A complex of Ca replacing Ga and Mn replacing Ga (Ca_Ga–Mn_Ga) in wurtzite gallium mononitride (charge +1, spin 1, about Cs symmetry, nucleus: Ca with 4 N at 2.21 to 2.29 Å, part of the defect, 3.18 Å from the atom with the most spin) was studied in HSE06 hybrid DFT, where its ⁴³Ca quadrupolar coupling constant C_Q equals -2.14 MHz, its EFG asymmetry (V_xx − V_yy)/V_zz equals 0.03, its Voronoi spin population of the atom equals 0.004 electrons, its integrated s spin density inside the atomic PAW sphere equals 0.002 electrons and its integrated d spin density inside the atomic PAW sphere equals 0.002 electrons.
A complex of Ca replacing Al and N replacing O (Ca_Al–N_O) in corundum (aluminum(III) oxide) (charge +1, spin 1/2, about C1 symmetry, nucleus: Ca with 5 O at 2.09 to 2.50 Å and 1 N at 2.40 Å, part of the defect, 2.4 Å from the atom with the most spin) was studied in PBEsol on HSE06 geometries (remark: this charge is never the stable one), where its ⁴³Ca quadrupolar coupling constant C_Q equals -5.90 MHz and its Voronoi spin population of the atom equals 0.001 electrons.
Interstitial Ca in diamond cubic Si [Fd-3m] (charge 0, spin 1, about C3v symmetry, nucleus: Ca with 10 Si at 2.56 to 2.82 Å, part of the defect and with the most spin) was studied in DD-PBE0 on HSE06 geometries (remark: probably depends on the cell's size), where its ⁴³Ca quadrupolar coupling constant C_Q equals -0.35 MHz and its Voronoi spin population of the atom equals 0.117 electrons.
A complex of Ca replacing Ga and a Ga self-interstitial (Ca_Ga–Ga_i) in β-gallium sesquioxide [C2/m] (charge +1, spin 1/2, on the Ga site with 6 O at a mean 2.00 Å, about C1 symmetry, nucleus: Ca with 6 O at 2.16 to 2.30 Å, part of the defect, 5.9 Å from the atom with the most spin) was studied in PBEsol on HSE06 geometries (remark: this charge is never the stable one), where its ⁴³Ca quadrupolar coupling constant C_Q equals -3.02 MHz and its Voronoi spin population of the atom equals 0.000 electrons.
A complex of Ca replacing Al and Zn replacing Al (Ca_Al–Zn_Al) in wurtzite aluminium nitride (charge +1, spin 3/2, about Cs symmetry, nucleus: Ca with 5 N at 2.19 to 2.74 Å, part of the defect, 2.22 Å from the atom with the most spin) was studied in DD-PBE0 on HSE06 geometries (remark: a state with opposed spins is lower; the ground state is unsure), where its ⁴³Ca quadrupolar coupling constant C_Q equals 3.54 MHz and its Voronoi spin population of the atom equals 0.126 electrons.